DFT results

Al2GaRu3 [Cmmm, orthorhombic], neutral V_Ru center (next to 6 Al and 2 Ga), 24-atom host supercell, chemical potentials taken from the elemental phases / GGA-PBEsol / formation energy E_f 1.5 eV
AlNbO7Sc2 [Cm, monoclinic] / HSE / volume per atom 13 A^3/atom